Simulation summary

RPBE on rescaled r2SCAN geometries gives carbon trapped by the nitrogen vacancy in tetragonal Ta4N3 (I4/mmm) (energetically most favorable N site) (remark: not checked against measurements) a log10 of the vacancies per host atom needed to trap half of the C (100 °C) of -8.9, a log10 of the vacancies per host atom needed to trap half of the C (400 °C) of -5.2 and a log10 of the vacancies per host atom needed to trap half of the C (800 °C) of -3.6.